Computed values

Task: estimate the rev-vdW-DF2 result for Mo(NH2)(PF3) adsorbed on the Mo/N-terminated (001) surface of β-Mo2N (remark: some starts fell apart, so it may be short-lived).
Answer: largest N-H bond length inside the adsorbate 1.03 Å